Within r2SCAN meta-GGA, a substitutional Mo impurity at the Hg site in stannite-type Cu<sub>2</sub>HgSnS<sub>4</sub> (substitution level 1/4) (remark: doubtful: the moment doesn't fit the electron count, so bands are partly filled on this k-mesh) is found to have a total spin moment per cell of 1.052 μB and a largest atomic spin magnetic moment of 0.748 μB.